Crystal & Space group & Case & Method & Remark & Result \\
\hline
monoclinic CsRb$_{2}$InBr$_{3}$Cl & #6 & under biaxial strain of +0.8% in the (001) plane & DFT-PBEsol & - & relative permittivity ε$_{r}$ (electronic contribution, averaged over directions) 3.080; long-wavelength index of refraction (isotropic average) 1.755 \\
Sr2TaNbF14 & Pm & -0.75% biaxial strain in the (001) plane & DFT-PBEsol & without LO-TO splitting & highest-frequency Γ mode without LO–TO splitting 650 cm⁻¹ \\